| Formula | Space group | Case | Functional | Total magnetic moment per atom [Bohr magnetons per atom] |
|---|---|---|---|---|
| Li3V3NbO8 | C2/m | - | PBE+U | 0.17 |
| trigonal CoCu | P3m1, #156 | +1% (0001) biaxial strain | PBEsol | 0.81 |
| cubic RuCo2Al | Fm-3m, #225 | - | LDA | 0.92 |
| TaVO5 | Pnma | - | r2SCAN | 0.00 |